the reaction Ru(EtCp)* + O* → Ru* + cyclo[C(CH2CH3)(O)CHCHCHCH]* on Ru(0001) / harmonic transition-state theory on RPBE//rev-vdW-DF2 (remark: only an estimate, as no saddle converged) / log10 of the forward rate constant in site⁻¹ s⁻¹ at 200 °C and unit coverages: -16.0 / log10 of the forward rate constant in site⁻¹ s⁻¹ at 300 °C and unit coverages: -11.1 / log10 of the forward rate constant in site⁻¹ s⁻¹ at 400 °C and unit coverages: -7.7 / lg(k_rev/s⁻¹) at 300 °C, site-normalised, unit coverages: 7.6
the reaction SiIN(C(CH3)(NCH3))(CH3)* → Me-amd* + SiI* on Ni/Si-terminated NiSi(111), Me-amd: N,N'-dimethylacetamidinate / harmonic transition-state theory on RPBE//rev-vdW-DF2 (remark: the surface itself rearranges; a lower path, on which other bonds change too, may exist) / log₁₀ of the forward rate constant kf (s⁻¹) at 200 °C: 6.2 / log₁₀ of the forward rate constant kf (s⁻¹) at 300 °C: 7.2 / log₁₀ of the forward rate constant kf (s⁻¹) at 400 °C: 8.0 / lg(k_rev/s⁻¹) at 300 °C, site-normalised, unit coverages: -0.1
surface step CH3C(O)CHC(CH2)O* + O* → CH2C(O)CHC(CH2)O* + OH* on the (321) face of molybdenum / harmonic transition-state theory on r²SCAN+rVV10//rev-vdW-DF2 (remark: the same calculation in rev-vdW-DF2 missed its lab check on barriers) / log10 of the forward rate constant in site⁻¹ s⁻¹ at 200 °C and unit coverages: -1.9 / log10 of the forward rate constant in site⁻¹ s⁻¹ at 300 °C and unit coverages: 0.7 / log10 of the forward rate constant in site⁻¹ s⁻¹ at 400 °C and unit coverages: 2.5 / lg(k_rev/s⁻¹) at 300 °C, site-normalised, unit coverages: 4.0
reaction Co(CH3CH(CH2)NC(CH3)NCH(CH3)CH3)(iPr-amd)* → Co(iPr-amd)* + CH3CH(CH2)NC(CH3)NCH(CH3)CH3* on Al/Co-terminated CoAl(110), iPr-amd: N,N'-diisopropylacetamidinate / harmonic transition-state theory on optB88-vdW//rev-vdW-DF2 (remark: the same calculation in rev-vdW-DF2 missed its lab check on barriers; the program warned about an electronic state) / log₁₀ of the forward rate constant kf (s⁻¹) at 200 °C: 1.8 / log₁₀ of the forward rate constant kf (s⁻¹) at 300 °C: 3.7 / log₁₀ of the forward rate constant kf (s⁻¹) at 400 °C: 5.0 / lg(k_rev/s⁻¹) at 300 °C, site-normalised, unit coverages: -3.4
reaction Rh(cod)(Cp)* → Rh(cod)* + (Cp)* on Rh(111) precovered with 10.2 H per nm², 1.57 nm² cell, cod: 1,5-cyclooctadiene / harmonic transition-state theory on optB88-vdW//rev-vdW-DF2 (remark: the same calculation in rev-vdW-DF2 missed its lab check on clean surfaces' barriers; the saddle is mainly another motion than the bond's breaking; may be too fast, as any rise to the separated fragments isn't counted) / log₁₀ of the forward rate constant kf (s⁻¹) at 200 °C: 5.7 / log₁₀ of the forward rate constant kf (s⁻¹) at 300 °C: 6.9 / log₁₀ of the forward rate constant kf (s⁻¹) at 400 °C: 7.7
C2H5* dissociation into CH3* and CH2* on Ir(211) / harmonic transition-state theory on optB88-vdW//rev-vdW-DF2 (remark: the same calculation in rev-vdW-DF2 missed its lab check on barriers) / log₁₀ of the forward rate constant kf (s⁻¹) at 200 °C: 2.4 / log₁₀ of the forward rate constant kf (s⁻¹) at 300 °C: 4.3 / log₁₀ of the forward rate constant kf (s⁻¹) at 400 °C: 5.7 / lg(k_rev/s⁻¹) at 300 °C, site-normalised, unit coverages: -0.2
elementary step Ta(NH2)I2* → Ta(NH2)I* + I* on the N-terminated (10-11) surface of ε-phase TaN / harmonic transition-state theory on RPBE//rev-vdW-DF2 / log₁₀ of the forward rate constant kf (s⁻¹) at 200 °C: 10.7 / log₁₀ of the forward rate constant kf (s⁻¹) at 300 °C: 11.0 / log₁₀ of the forward rate constant kf (s⁻¹) at 400 °C: 11.2 / lg(k_rev/s⁻¹) at 300 °C, site-normalised, unit coverages: 5.9
conversion of adsorbed Al(C2H5)3F and adsorbed TaF4 into adsorbed Al(C2H5)2F and adsorbed Ta(C2H5)F4 on Al-terminated Al3Ta(110) / harmonic transition-state theory on optB88-vdW//rev-vdW-DF2 (remark: the same calculation in rev-vdW-DF2 missed its lab check on barriers; the saddle is only one stage's, and another may be higher; DFT didn't follow the whole path) / log10 of the forward rate constant in site⁻¹ s⁻¹ at 200 °C and unit coverages: 5.2 / log10 of the forward rate constant in site⁻¹ s⁻¹ at 300 °C and unit coverages: 6.4 / log10 of the forward rate constant in site⁻¹ s⁻¹ at 400 °C and unit coverages: 7.3 / lg(k_rev/s⁻¹) at 300 °C, site-normalised, unit coverages: 6.4
the reaction TiI2* → TiI* + I* on N/Ti-terminated TiN(100) / harmonic transition-state theory on r²SCAN+rVV10//rev-vdW-DF2 (remark: the same calculation in rev-vdW-DF2 missed its lab check on barriers; the saddle has no imaginary mode on a rigid slab) / log₁₀ of the forward rate constant kf (s⁻¹) at 200 °C: -2.3 / log₁₀ of the forward rate constant kf (s⁻¹) at 300 °C: 0.3 / log₁₀ of the forward rate constant kf (s⁻¹) at 400 °C: 2.0 / lg(k_rev/s⁻¹) at 300 °C, site-normalised, unit coverages: 8.6
the reaction CCCHCO* → CHCO* + C2* on W(110) / harmonic transition-state theory on r²SCAN+rVV10//rev-vdW-DF2 (remark: the same calculation in rev-vdW-DF2 missed its lab check on barriers) / log₁₀ of the forward rate constant kf (s⁻¹) at 200 °C: 5.7 / log₁₀ of the forward rate constant kf (s⁻¹) at 300 °C: 7.1 / log₁₀ of the forward rate constant kf (s⁻¹) at 400 °C: 8.0 / lg(k_rev/s⁻¹) at 300 °C, site-normalised, unit coverages: -3.3
elementary step CH2OH* → HCHO* + H* at the Al/Ni-terminated (110) surface of NiAl / harmonic transition-state theory on optB88-vdW//rev-vdW-DF2 (remark: the same calculation in rev-vdW-DF2 missed its lab check on barriers) / log₁₀ of the forward rate constant kf (s⁻¹) at 200 °C: 8.8 / log₁₀ of the forward rate constant kf (s⁻¹) at 300 °C: 9.5 / log₁₀ of the forward rate constant kf (s⁻¹) at 400 °C: 10.0 / lg(k_rev/s⁻¹) at 300 °C, site-normalised, unit coverages: 4.4
reaction Ru(chd)(CO)2* → Ru(CO)2* + chd* on Al-terminated RuAl(100), chd: 1,3-cyclohexadiene / harmonic transition-state theory on optB88-vdW//rev-vdW-DF2 (remark: the same calculation in rev-vdW-DF2 missed its lab check on barriers; no saddle was found on the path) / log₁₀ of the forward rate constant kf (s⁻¹) at 200 °C: 7.9 / log₁₀ of the forward rate constant kf (s⁻¹) at 300 °C: 8.9 / log₁₀ of the forward rate constant kf (s⁻¹) at 400 °C: 9.7 / lg(k_rev/s⁻¹) at 300 °C, site-normalised, unit coverages: 4.8
surface reaction AlCl2I* → AlCl2* + I* on the Al-terminated γ-TiAl(110) surface / harmonic transition-state theory on r²SCAN+rVV10//rev-vdW-DF2 (remark: the same calculation in rev-vdW-DF2 missed its lab check on barriers; the saddle is mainly another motion than the bond's breaking; the slab's lower magnetic state isn't used) / log₁₀ of the forward rate constant kf (s⁻¹) at 200 °C: 11.3 / log₁₀ of the forward rate constant kf (s⁻¹) at 300 °C: 11.5 / log₁₀ of the forward rate constant kf (s⁻¹) at 400 °C: 11.6 / lg(k_rev/s⁻¹) at 300 °C, site-normalised, unit coverages: 11.3 / log10 of the reactive sticking coefficient at 300 °C: 0.0
dissociation step Mo(NH)Cl4(ad) → MoCl4(ad) + NH(ad) on β-Mo2N(001) with mixed Mo/N termination / harmonic transition-state theory on optB88-vdW//rev-vdW-DF2 (remark: the same calculation in rev-vdW-DF2 missed its lab check on barriers) / log₁₀ of the forward rate constant kf (s⁻¹) at 200 °C: 2.4 / log₁₀ of the forward rate constant kf (s⁻¹) at 300 °C: 4.3 / log₁₀ of the forward rate constant kf (s⁻¹) at 400 °C: 5.7 / lg(k_rev/s⁻¹) at 300 °C, site-normalised, unit coverages: -2.0
elementary step CH3CH(CH3)NCCH3* + * → CH3C(CH3)NCCH3* + H* on θ-CuAl2(001) with Al termination / harmonic transition-state theory on optB88-vdW//rev-vdW-DF2 (remark: the same calculation in rev-vdW-DF2 missed its lab check on barriers) / log₁₀ of the forward rate constant kf (s⁻¹) at 200 °C: 5.3 / log₁₀ of the forward rate constant kf (s⁻¹) at 300 °C: 6.5 / log₁₀ of the forward rate constant kf (s⁻¹) at 400 °C: 7.5 / lg(k_rev/s⁻¹) at 300 °C, site-normalised, unit coverages: 8.5
reaction SiH3SiHSiH3* → SiH3SiH* + SiH3* on Ru/Si-terminated CsCl-type RuSi(110) / harmonic transition-state theory on optB88-vdW//rev-vdW-DF2 (remark: the same calculation in rev-vdW-DF2 missed its lab check on barriers; a bond is so stretched that an adsorbate may be little more than its pieces; the surface itself rearranges; only an estimate, as no saddle converged) / log₁₀ of the forward rate constant kf (s⁻¹) at 200 °C: 8.0 / log₁₀ of the forward rate constant kf (s⁻¹) at 300 °C: 8.7 / log₁₀ of the forward rate constant kf (s⁻¹) at 400 °C: 9.3 / lg(k_rev/s⁻¹) at 300 °C, site-normalised, unit coverages: 7.2
surface step C2H4* + O* → CH2CH* + OH* on the (111) face of nickel / harmonic transition-state theory on RPBE//rev-vdW-DF2 / log10 of the forward rate constant in site⁻¹ s⁻¹ at 200 °C and unit coverages: 0.5 / log10 of the forward rate constant in site⁻¹ s⁻¹ at 300 °C and unit coverages: 2.7 / log10 of the forward rate constant in site⁻¹ s⁻¹ at 400 °C and unit coverages: 4.3 / lg(k_rev/s⁻¹) at 300 °C, site-normalised, unit coverages: 5.1
reaction MoH(Cp)* → Mo(Cp)* + H* on Si-terminated hexagonal MoSi2(10-11) / harmonic transition-state theory on r²SCAN+rVV10//rev-vdW-DF2 (remark: the same calculation in rev-vdW-DF2 missed its lab check on barriers) / log₁₀ of the forward rate constant kf (s⁻¹) at 200 °C: 5.9 / log₁₀ of the forward rate constant kf (s⁻¹) at 300 °C: 7.3 / log₁₀ of the forward rate constant kf (s⁻¹) at 400 °C: 8.2 / lg(k_rev/s⁻¹) at 300 °C, site-normalised, unit coverages: 6.3
HN(CH3)2* → N(CH3)2* + H* on the Si-terminated NiSi2(111) surface / harmonic transition-state theory on r²SCAN+rVV10//rev-vdW-DF2 (remark: the same calculation in rev-vdW-DF2 missed its lab check on barriers) / log₁₀ of the forward rate constant kf (s⁻¹) at 200 °C: 2.6 / log₁₀ of the forward rate constant kf (s⁻¹) at 300 °C: 4.4 / log₁₀ of the forward rate constant kf (s⁻¹) at 400 °C: 5.6 / lg(k_rev/s⁻¹) at 300 °C, site-normalised, unit coverages: 1.0 / log10 of the reactive sticking coefficient at 300 °C: -1.7
Si3H8* + Cl* → SiH3SiH2SiH2* + HCl* on the Si-terminated PtSi(011) surface (b < a < c) / harmonic transition-state theory on optB88-vdW//rev-vdW-DF2 (remark: the same calculation in rev-vdW-DF2 missed its lab check on barriers) / log10 of the forward rate constant in site⁻¹ s⁻¹ at 200 °C and unit coverages: -2.4 / log10 of the forward rate constant in site⁻¹ s⁻¹ at 300 °C and unit coverages: 0.1 / log10 of the forward rate constant in site⁻¹ s⁻¹ at 400 °C and unit coverages: 1.8 / lg(k_rev/s⁻¹) at 300 °C, site-normalised, unit coverages: 4.8
hydrogen transfer to the surface (Si3H8* → SiH3SiHSiH3* + H*) on Si-terminated C54-TiSi2(111) with an initial Cl adatom density of 10.3 nm⁻², 1.36 nm² cell / harmonic transition-state theory on RPBE//rev-vdW-DF2 (remark: the surface itself rearranges; the layer rearranges into a lower form than its reference; an adsorbed state may be short-lived; it may split as it lands; the layer has a lower arrangement that the search missed; counts from the reactant's rearranged layer; the top may be too high, as its layer is in a higher form than the reactant's; may include a further rebuilding of the surface; the reactant is unbound in this method, so this means little) / log₁₀ of the forward rate constant kf (s⁻¹) at 200 °C: -19.6 / log₁₀ of the forward rate constant kf (s⁻¹) at 300 °C: -14.2 / log₁₀ of the forward rate constant kf (s⁻¹) at 400 °C: -10.4